| Crystal | Space group | System | Functional | Remark | Result |
|---|---|---|---|---|---|
| SiH₂N(CH₃)₂(a) → N(CH₃)₂(a) + SiH₂(a), CoSi₂(110), Co/Si termination | - | - | rev-vdW-DF2 | the saddle has no imaginary mode on a rigid slab; the barrier may be too low, as DFT didn't follow the whole path | N-Si bond length in the transition state (breaking bond) 3.12 angstrom; q_ads(TS), net Bader charge -0.49 e; ZPE correction to Ea,fwd -0.08 eV |
| reaction Ru(hfac)2(CO)2(g) + 5 H2(g) + 6 O2(g) → Ru(s) + 6 CO2(g) + 6 CO(g) + 12 HF(g) | - | hfac: hexafluoroacetylacetonate | optB88-vdW//rev-vdW-DF2 | this method missed its lab check, putting depositions too far uphill | ΔEel for the reaction -23.78 eV; ΔrG at 200 °C, pi = 1 bar for every gas -32.89 eV; ΔrG at 300 °C, pi = 1 bar for every gas -34.80 eV; ΔrG at 400 °C, pi = 1 bar for every gas -36.71 eV |
| N on O's site near the interface of amorphous Al2O3 on amorphous InGa3Zn2O8 | - | 1.8 Å into the amorphous Al2O3 from interface 1, at a site bonded to 2 Al + 1 Ga | r2SCAN meta-GGA | one site in one model; the glass itself may hold the carrier; the same calculation in HSE06 missed its lab check | (+1/0) charge transition level above the a-InGa₃Zn₂O₈ VBM 0.86 eV |
| adsorbate-free Mo(110) | - | band of the C-H stretch of CH3 bonded to N (the lower in wavenumber of 2 such; 2 modes per cell) at the reacting site before the step NMe2* → MeN=CH2* + H* (earlier: NMe2 is adsorbed alone), cell area 1.1 nm² | rev-vdW-DF2 | not checked against measurements | infrared intensity I⊥ (per cell, field perpendicular to the surface plane) 11 km/mol |
| a-In–Ga–Zn–O with cation ratio In:Ga:Zn = 3:2:1 | - | O atom (neighbours Ga at 1.85 Å (which has 4 O), Zn at 1.92 Å (5 O), In at 2.39 Å (5 O), In at 2.43 Å (6 O)), melt-quench model no. 8, without defects, 1 eV smearing, energy calibration from the experimental ZnO peak position | r2SCAN with half a core hole | not checked against measurements; a learned potential made the glass | X-ray absorption cross-section σ at O K-edge peak 1 of 2 0.84 Mb; X-ray absorption cross-section σ at the 2nd of 2 O K-edge peaks 1.10 Mb |
| amorphous indium zinc oxide with an atomic In:Zn ratio of 5:1 | - | In atom (with a share of the trapped electrons; neighbours O at 2.06, 2.21, 2.22 and 2.24 Å; nearest metal In at 3.01 Å; 1.94 Å from the defect) at an O vacancy (charge 0; the missing O was bonded to 3 In; nearest metals In at 1.8 Å, In at 1.9 Å, In at 2.4 Å, Zn at 3.0 Å and In at 3.8 Å) | LAK on r2SCAN geometries | such values missed their lab check, which had only other elements; a learned potential made the glass | ¹¹⁵In NQCC (C_Q) -136 MHz; asymmetry parameter of the nuclear quadrupole interaction 0.78 |
| hexagonal SiC | P6₃mc | Cl_C at the C core of the basal-plane 90° Shockley partial dislocation, 4H polytype, Burgers vector 1/3⟨1-100⟩, line along ⟨11-20⟩, glide plane (0001), core structure: glide set, with the double-period reconstruction, one defect per 12.3 Å of line | r2SCAN meta-GGA | - | dNN(Cl), bulk, q = +3 2.28 angstrom; Löwdin charge of Cl in the bulk, charge state +3 0.12 e |
| amorphous Si₄₀C₄₄H₆₀ (SiC:H, [H] = 42 at.%) | - | reaction Si-Si + H2S → Si-SH + H-Si of one molecule with one Si-Si bond, at one 2.4 Å bond picked for a low transition state, with the attacked Si bonded to 3 C and 1 Si, and the leaving Si to 3 C and 1 Si at angles of 96°, 101° and 118° to the bond, in the product | r2SCAN+rVV10 | the glass is a bond-switching model; other bonds change too | interatomic distance between the attacked and leaving silicon atoms 3.13 angstrom; Si–S_mol distance at the attacked Si 2.31 angstrom; S(molecule)–H(transferred) distance 2.51 angstrom; Si(leaving)–H(transferred) distance 1.51 angstrom |